With rev-vdW-DF2, we obtain for the band of the bend of OH bonded to Si (the highest in wavenumber of 3 such; one mode per cell) at the reacting site before the step Zr-O-H* + HfCl4 → Zr-O-HfCl3* + HCl (earlier: ZrCl4 binds at O-H and loses Cl as HCl, then H2O replaces the grafted group's Cl with OH, releasing HCl (three times)) on α-cristobalite SiO2(101) with 4.9 single silanols per nm² (1.6 nm² cell) (remark: not checked against measurements) an out-of-plane IR intensity per cell of 32 km/mol.